Simulation summary

With HSE06 ΔSCF on r2SCAN+rVV10 geometries, we obtain for a Cl atom (in Cl3Hf; bonded to Hf; one of 3 alike) of the adsorbed product of the step O-H* + HfCl4 → O-HfCl3* + HCl on hydroxylated α-quartz SiO<sub>2</sub>(0001) (9.7 geminal OH/nm²) (coverage 0.70 per nm²) (remark: its lab check passed, but had no case like this; the product may have lower forms) a Cl 2p3/2 core-level binding energy (CLBE, from the surface's pre-adsorption vacuum level, aligned to one measured peak) of 204.84 eV.